DFT results

Sn2GeSi (P-4m2); PBE+D3; lowest optical phonon at the zone centre (negative if imaginary) 56.59 cm⁻¹
Sn3CO8 (C2); MACE-MPA-0 (machine-learned potential); energy of formation -1.52 eV/atom